When HgGaAlTe₃Se (#1) is calculated with GGA-PBEsol, the formation energy is -0.4 eV atom⁻¹.

When VCrTi2Ta2C6 (C2) is calculated with r²SCAN (remark: doubtful), the avg. distance from V to its 6 NNs is 2.153 Å and the avg. distance from Cr to its 6 NNs is 2.166 Å.

We ran r²SCAN on LaZn₃In (#107) and found that its formation energy is -0.4 eV atom⁻¹.

When BaSrIr4Ge4 (Cmmm) is calculated with r²SCAN, the formation energy is -0.7 eV atom⁻¹.

When Be₃Zn₃S₅Se (#156) (+2% (0001) biaxial strain, out-of-plane dimension fixed) is calculated with GGA-PBEsol, the strain-induced change in total energy is 7.900 meV per atom and the average in-plane stress (σxx + σyy)/2 (tensile > 0) is 3.542 GPa.

We ran HSE on MgY₃N (#221) ((001) in-plane biaxial strain of +3%) (remark: doubtful: the average over energy may be far from the value at the Fermi level itself, and can even change the other way) and found that its electronic DOS in a window of about ±0.2 eV centered on the Fermi energy is 0.494 states/eV per atom.

When Rb₂Cu₂SSe (#38) (in the Cs₂Cu₂SSe lattice) is calculated with GGA-PBEsol (remark: without LO-TO splitting), the ω_max(Γ) is 402 1/cm.

We ran GGA-PBEsol on K3NaSe2 (P-4m2) and found that its static dielectric constant ε0 is 8.

When Y₂Ru₃Ni (#166) (in the Sc₂Ru₃Ni lattice) is calculated with LAK, the electronic DOS in a window of about ±0.2 eV centered on the Fermi energy is 0.501 states/eV per atom.

We ran HSE on Na2InRhCl6 (R3) (remark: without LO-TO splitting) and found that its ω_max(Γ) is 261 1/cm.

When Mg₂YAs₂ (#164) is calculated with MS-PBEl, the formation energy is -0.9 eV atom⁻¹.

We ran GGA-PBEsol on NiMgGa (#38) and found that its compression modulus is 87 GPa.